Simulation summary

Task: estimate the r²SCAN+U+rVV10 result for CrH2F2 in C2/m.
Answer: electron density-of-states effective mass 17 m_0, Nc at 300 K 1.8e+21 cm^-3, energy difference from the first conduction band to the next with the same spin 0.00 eV, effective mass of holes 37 m_0, effective hole mass for density of states calculations 27 m_0 and valence band effective density of states Nv at 300 K 3.6e+21 cm^-3